According to r2SCAN, Sr8Ga2Sn (C2/m) has a net magnetic moment μ of 0.18 μ_B/atom.
At the HSE06 level, triclinic C14H22O8P2S2 (P-1) shows a calculated min. direct gap of 3.97 eV and a calculated fundamental gap including spin–orbit effects of 3.90 eV.
According to r²SCAN+U+rVV10, Rb2CrI5 (Cm) has a magnitude of the Cr spin magnetic moment with spin-orbit coupling of 3.17 Bohr magnetons.
According to r2SCAN, triclinic strontium indium rhenium nitride Sr2InReN4 (P-1) has an average volume per atom of 18.3 Å³/atom.
According to r2SCAN, rhombohedral barium tungsten oxide Ba3W2O9 (R-3c) has a m_h (∥ ab) of 5.9 m_0 and a hole effective mass along the c axis of 4.0 m_0.
According to r2SCAN, trigonal Sc3Cu2Au intermetallic (P-3m1) has an average volume per atom of 17.8 Å³/atom.
At the r2SCAN level, tetragonal CoNi5Pt2 intermetallic (I4/mmm) shows a calculated E_gap of 0.00 eV.
According to r2SCAN, tetragonal ordered Hf3In0.5Ga0.5 (P4/mmm) has a mean Bader basin volume V_Bader of Hf of 19.4 Å3, a mean Bader basin volume V_Bader of In of 26.0 Å3 and a mean Bader basin volume V_Bader of Ga of 22.9 Å3.